First-principles data

| Crystal | Space group | System | Functional | Remark | Result |
|---|---|---|---|---|---|
| Ga2TeSe | - | sheet | DFT-LDA | without LO-TO splitting | highest Γ-point phonon frequency 300 1/cm |
| MgSnO2 | P21/m | - | HSE06@PBE | - | calculated energy gap 2.67 eV |
| Ce1 Ni1 Si2 | #63 | - | DFT (PBE) | - | atomic volume 17.0 A^3/atom |
| gallium(II) sulfide | - | isolated sheet | r2SCAN meta-GGA | without LO-TO splitting | highest Γ-point phonon frequency 374 1/cm |